Calculated properties

At the HSE06-D3(BJ)//r2SCAN+rVV10 level, the reaction AsH3(g) → AsH2* + H* (dissociative adsorption; AsH2 goes to the Ga atom and H to the As atom) at two bonded surface atoms (bare Ga and bare As) on clean (110) surface of In0.5Ga0.5As (cell cross-section 1.46 nm² parallel to the surface) (remark: not checked against measurements; one random arrangement of the alloy) shows a ΔE_ads before reaction (negative if bound) of -0.77 eV, a reaction energy from separated reactants to product of -0.41 eV and a reaction energy ΔE, separated reactants → product, at the most favorable site found of -0.89 eV.
At the binary-encounter-Bethe (BEB) theory on G0W0 levels//ωB97X-D3(BJ) level, gaseous SeI (name: selenium monoiodide) (remark: this method missed its lab check) shows a peak electron-impact TICS of 10.2 Å².
At the PBEsol level, the band of the antisymmetric deformation of GeH3 bonded to Si (2 modes per cell) at the reacting site after the step GeH4(g) → GeH3* + H* (at the two atoms of one dimer (bare Si and bare Si)) on clean Si0.5Ge0.5(001) (2 × 1) (cell covering 2.5 square nanometres) (remark: not checked against measurements; the product may have lower forms) shows an IR band intensity per simulation cell (electric field along the surface normal) of 1.1 km/mol.
According to B3LYP-D4/C-PCM, the first transition state in the aqueous cleavage of the Si-Si bond of Si(OH)3-Si(SiH3)(GeH3)2 (a cluster model of SiGe) by HF (3 further explicit waters, etchant at 1 mol/L, associative path; at this point: Si-F forms and H transfer) has a Si-Si bond distance (bond to the leaving group) of 2.338 Å, an imag. freq. (abs. value) of 152 cm^-1, an internuclear distance of the nascent Si–F bond of 2.178 Å and a bond angle between the attacking and departing groups of 80 °.
At the r2SCAN ΔSCF on r2SCAN+rVV10 geometries level, an O atom (bonded to Mo) of intact adsorbed MoO2Cl2 on In2O3(111) (bixbyite, clean surface) (surface concentration Γ = 0.56 nm⁻²) (remark: its lab check passed, but had no case like this; at best metastable, as a reacted form is lower) shows an initial-state term of ΔE_B(O 1s) relative to the substrate line of 1.59 eV.
At the HSE06 on r2SCAN geometries level, an O atom (bonded to 2 In, 1 Ga and 1 Zn at 1.88 to 2.20 Å) in amorphous In-Ga-Zn oxide (In:Ga:Zn = 4:1:1) (defect-free, quenched sample 7) (remark: such values missed their lab check; a learned potential made the glass) shows a ¹⁷O quadrupolar coupling constant C_Q of -2.02 MHz.
At the LAK on r2SCAN geometries level, a Ga atom (bonded to 4 O; 3.08 Å from the defect) at an O vacancy (charge 0; the missing O was bonded to 3 Ga; nearest metals Ga at 1.2 Å, Ga at 1.7 Å, Ga at 2.6 Å, Ga at 3.1 Å and Ga at 3.1 Å) in amorphous Ga-Zn-O with Ga:Zn = 5:1 (remark: such values missed their lab check; a learned potential made the glass; includes a lasting rearrangement of the glass) shows a ⁷¹Ga C_Q of -12.9 MHz.
At the r2SCAN with HSE06 band edges level, a Cr substitutional on Si in Si2CN4 (space group Aea2) (remark: a charge may not be stable; the carriers may be the host's own; this method missed its lab check) shows a highest stable charge q of 2 e.
At the r2SCAN with a full core hole level, an O atom (neighbours Zn at 1.89 Å (which has 4 O), Zn at 1.95 Å (4 O), Zn at 1.97 Å (4 O), Zn at 2.07 Å (4 O); 3.86 Å from the defect) at an O vacancy (charge 0; the missing O was bonded to 2 In and 2 Zn; nearest metals In at 1.5 Å, Zn at 2.0 Å, In at 2.5 Å, Zn at 2.5 Å and Zn at 3.3 Å) in amorphous In-Zn-O with In:Zn = 1:5 (1 eV broadening, energies calibrated against the measured ZnO peak) (remark: not checked against measurements; a learned potential made the glass; includes a lasting rearrangement of the glass) shows an O K-edge XANES peak height (absolute cross section, peak 1 of 2) of 1.00 Mb and a peak absorption cross section at the oxygen K edge (2nd peak out of 2) of 0.49 Mb.
At the DLPNO-CCSD(T)/CBS//B3LYP-D4 plus ωB97M-V/SMD solvation level, hydrated F⁻ cleaving the Si-Si bond of SiH3-SiH3, a cluster model of silicon (extra explicit waters: 2, etchant: 1 M, mechanism: associative) (remark: this method missed its lab check; no saddle was found, so a constrained structure stands in for it; in ωB97M-V/SMD it lies below a neighboring minimum, so is no barrier from that side) shows a G_rel of the second TS (Si–Si bond rupture, 25 °C, zero at the isolated reactants) of 69.1 kJ/mol.
According to r2SCAN+rVV10, the etch step (*Si)Si(OH)3 + H2O2(g) → *Si(OH) + Si(OH)4(g) (H2O2 breaking the last Si-Si back bond; once the site has reacted with 2 H2O) on hydrogen-terminated silicon (110) with one Si-H bond per top-layer atom (computational cell spanning 1.25 nm² in the surface plane) (remark: its k-points omit Γ, so the gap may be too wide) has a highest occupied level of the slab relative to the vacuum level before reaction of -5.21 eV and a slab LUMO energy vs. vacuum before the reaction step of -3.14 eV.
At the r2SCAN molecular dynamics level, one impact of a neutral 25 eV Xe atom on rearranged form of amorphous SiO2 with F (incident along the normal, aimed at a point 0.1 Å from the highest Si atom, on a line that passes 0.89 Å from F 0.8 Å above the top and 0.10 Å from Si 0.4 Å below the top, slab at 0 K, at the moment of the greatest force on the projectile) (remark: the total energy wasn't well conserved; one trajectory, not a mean; a learned potential made the glass) shows an instantaneous projectile kinetic energy of 6.74 eV.
According to r2SCAN ΔSCF, the complex formed by a substitutional Sn impurity and a substitutional S impurity in diamond-cubic Ge (at the measured lattice, charge +2, atom: Ge with 3 Ge at 2.45 to 2.46 Å and 1 S at 2.50 Å, 2.5 Å from the defect) (remark: such values missed their lab check; one k-point can split like atoms by about 0.3 eV) has an initial-state contribution to the Ge 2p core-level shift relative to the perfect crystal of 1.04 eV.
At the PBEsol on HSE06 geometries level, Pt on C's site in C (space group Fd-3m) (charge -1, spin 3/2, about Td symmetry, nucleus: C with 4 C at 1.52 to 1.54 Å, 5.06 Å from the atom with the most spin, mean of 12 alike) shows a carbon-13 contact hyperfine coupling of 1.51 MHz, a dipolar ¹³C hyperfine coupling constant T (A∥ = a_iso + 2T) of 0.38 MHz and a Voronoi spin population of the atom of 0.007 electrons.
According to LAK on r2SCAN geometries, an O atom (bonded to 1 In, 1 Ga and 1 Zn; to 1 In, 1 Ga and 2 Zn without the defect; 1.85 Å from the defect) at interstitial H (charge +1; as a hydroxyl; nearest metals Zn at 2.4 Å, In at 2.6 Å, Zn at 2.8 Å, Ga at 3.2 Å and Ga at 3.4 Å) in amorphous In-Ga-Zn oxide (In:Ga:Zn = 3:2:1) (remark: such values missed their lab check; a learned potential made the glass) has a ¹⁷O quadrupolar coupling constant C_Q of 3.82 MHz.
At the rev-vdW-DF2 level, HMe-amd adsorbed on Al/Cu-terminated θ-CuAl2(101) (HMe-amd: N,N'-dimethylacetamidine) shows a shortest interfacial N–Al bond, adsorbate N to surface Al of 1.97 Å, a longest C-N bond length in the adsorbate of 1.47 Å and a C–C bond distance in the adsorbate of 1.50 Å.
According to r2SCAN on r2SCAN+rVV10 geometries, an O atom (bonded to C and Si) of intact adsorbed SiMe(OMe)3 on bare Cu(111) (coverage 1.14 per nm²) has an O Bader charge (ground state) of -1.38 e.
At the r2SCAN+rVV10 level, a surface Rh atom (bonded to 9 Rh, and to C of the adsorbate; 0.1 Å above the adsorbate-free surface's top heavy atom; one of 2 alike) beside the adsorbed product of the step Cu(acac)2 → Cu(acac)* + acac* on bare (111)-oriented rhodium surface (surface concentration Γ = 1.01 nm⁻²) (remark: the product may have lower forms) shows a d_min(Rh–Rh) of 2.64 Å, a maximum bond distance r_max(Rh–Rh) of 2.76 Å and a length of the Rh-C bond to the adsorbed species of 2.08 Å.
According to HISS, an O vacancy near the interface of HfO2/SiO2 on Si(110) (0.3 Å into the amorphous SiO2 from interface 2, the first interface of SiO2 with HfO2, at a site bonded to 1 Hf + 1 Si, Fermi level at the VBM of Si, against O2 molecules) (remark: one site in one model; includes a wider rearrangement of the stack; not checked against measurements) has a ΔH_f (q = +1) of 5.06 eV.
At the PBEsol level, O diffusion along the coincidence interface of Mo(110) with TiN(001) (12:10 heterointerface supercell, azimuthal angle 26.2°, misfit strain of -1.9% and -4.1% accommodated in TiN) (remark: the same calculation in r2SCAN missed its lab check; an idealized interface; the path in the bulk is nearly flat, and its top is unsure) shows a change in diffusion activation energy from bulk to boundary (direction of lowest activation energy) of 1.31 eV and a minimum Q_gb plus segregation energy, relative to lattice diffusion of -1.33 eV.
At the r2SCAN-D4//ωB97X-D3(BJ) level, the gas-phase dissociative electron attachment e⁻ + La(NH2)(NEtMe)2 → La(NH2)(NEtMe) + NEtMe⁻ (remark: not checked against measurements) shows a reaction threshold energy from thermochemistry at 0 K of 2.70 eV.
According to transition-state theory on PBEsol with r2SCAN+rVV10's prefactor, one adsorbed In atom on an Au(100) substrate (remark: the same calculation in r2SCAN+rVV10 missed its lab check on barriers; the prefactor is assumed, and may be tenfold off) has a rate constant k_ex(25 °C) per path for exchange with a surface atom of 3.9e+06 s⁻¹, a rate constant k_ex(100 °C) per path for exchange with a surface atom of 5.8e+07 s⁻¹, a rate constant k_ex(250 °C) per path for exchange with a surface atom of 1.3e+09 s⁻¹ and a rate constant k_ex(400 °C) per path for exchange with a surface atom of 6.9e+09 s⁻¹.
According to HSE06, the complex formed by a Sn substitutional on Hf and a S substitutional on O in monoclinic HfO2 (space group P2_1/c) (lowest-energy configuration for each charge state) (remark: not checked against measurements) has a lowest principal elastic dipole moment at charge 0 (positive sign: defect expands the lattice) of 1.7 eV, a middle principal value of the elastic dipole tensor P_ij at q = 0 (positive = expands the crystal) of 16.7 eV and a highest principal component of the elastic dipole tensor, P_max (charge state 0, positive for expansion of the host) of 20.2 eV.
At the HISS level, the complex formed by a vacancy on the Ga sublattice and a Si substitutional on Ga in wurtzite GaN (space group P6_3mc) (overall spin moment 1 μB when the defect charge is +1, 2 μB when it is 0) (remark: the spin is unsure; may be a broken-symmetry spin state; such barriers missed their lab check, and real ones can be far lower) shows a classical activation energy for hole capture at charge 0, from the CC diagram of 0.19 eV and a ΔE_b for h⁺ capture (Marcus), initial charge state 0 of 0.17 eV.
According to DD-PBE0 on HSE06 geometries, a W substitutional on Al in wurtzite AlN (space group P6_3mc) (charge 0, spin 3/2, about Cs symmetry, nucleus: N with 3 Al at 1.86 to 1.88 Å and 1 W at 2.18 Å, 2.18 Å from the atom with the most spin) (remark: the ground state is unsure) has an isotropic hyperfine parameter A_iso of ¹⁴N of 7.65 MHz, a ¹⁴N anisotropic hyperfine constant b (A∥ = a + 2b) of 0.54 MHz, a quadrupolar coupling constant C_Q for nitrogen-14 of 0.22 MHz and a Voronoi spin population of the atom of 0.146 electrons.
At the r2SCAN level, the complex formed by an Y substitutional on Hf and a F substitutional on O in ordered Hf0.5Zr0.5O2 (space group Pc) (polar orthorhombic, layer-by-layer Hf/Zr ordering on (001), defect charge 0, O site (nearest neighbors: 2 Hf at 2.04–2.13 Å, 1 Zr at 2.17 Å)) shows a Q_O (Bader, single atom at r = 4.9 Å from the defect centre) of -1.33 e.
According to PBE0-D3(BJ)/SMD//B3LYP-D4 with 12 explicit outer waters, the aqueous equilibrium [Co(C6H6O7)(H2O)3]⁺ ⇌ [Co(C6H5O7)(H2O)3] + H⁺ (ligand, in any protonation state: citrate) (remark: the same calculation in ωB97M-V/SMD missed its lab check; the method's mean absolute error on like measurements is 2.2 log units; a species may have a lower form) has a pK_a at 25 °C of -1.2.
According to PBEsol at r2SCAN's lattice, the complex formed by a N substitutional on O and an In substitutional on Sn in cassiterite (SnO2) (charge state +4, C1 symmetry) has a ⟨d(N–O)⟩ over 2 O neighbors of the defect N of 1.271 Å.
According to r2SCAN+rVV10, the etch reaction BaF2(s) + pyridine(g) → BaF2(py)(g) (py = pyridine) of BaF2 (bulk) (space group Fm-3m) has an overall ΔE per removed atom of 3.31 eV.
According to PBEsol on HSE06 geometries, the complex formed by a Mg substitutional on Ga and an Al substitutional on Ga in monoclinic Ga2O3 (charge +1, spin 1, on the Ga site with 6 O at a mean 2.00 Å and the Ga site with 6 O at a mean 2.00 Å, about C1 symmetry, nucleus: O with 2 Ga at 1.86 to 1.87 Å and 1 Al at 1.88 Å, 5.12 Å from the atom with the most spin) has a ¹⁷O isotropic hyperfine coupling constant of -4.26 MHz, an anisotropic ¹⁷O hyperfine coupling constant b (A∥ = a + 2b) of -8.23 MHz, a ¹⁷O nuclear quadrupole coupling e²Qq/h of 4.65 MHz and a Voronoi spin population of the atom of 0.105 electrons.
According to r2SCAN, polar orthorhombic (Pca21) Hf0.5Zr0.5O2 with Sr on 3.12% of the cation sites, compensating vacancies on 1.56% of the O sites and uncompensated vacancies on 1.56% of the O sites (stress-free, one quasi-random Zr16Hf15SrO62 cell, uniform polarization reversal through the tetragonal structure) (remark: not checked against measurements) has an energy barrier for polarization reversal of 53.9 meV per formula unit, an energy difference between the reversed and initial states at fixed dopant positions of 30.0 meV per formula unit and a P_s along c (ΔP/2) of 46.3 μC/cm².
At the r2SCAN+rVV10 level, a surface Ti atom (bonded to H and 5 N; 0.1 Å below the adsorbate-free surface's top heavy atom; one of 2 alike) beside intact adsorbed SiH3Cl on bare TiN(100) (coverage 0.86 per nm²) (remark: at best metastable, as a reacted form is lower) shows a r(Ti-H) of 1.96 Å, a minimum bond distance r_min(Ti–N) of 2.05 Å and a longest Ti-N bond distance of 2.17 Å.